DFT results

[RPBE on r2SCAN geometries] Li_Cu substitutional defect in amorphous Cu50Ta50, mean value over the sites sampled (remark: not checked against measurements; a learned potential made the glass; only 2 sites gave a value; sites were chosen for an easy hop of the host's atom): dopant–vacancy pair binding energy, adjacent Cu vacancy, positive if attractive = 0.03 eV